DFT results

| crystal | space group | theory | result |
|---|---|---|---|
| Ta2Hf5 | I4/mmm | LAK | mean density of states in a window of roughly ±0.2 eV centred on E_F 1.316 states/eV per atom |
| Sr2AlBiO6 | I4/m | HSE06 | calculated minimum direct energy gap 2.489 eV |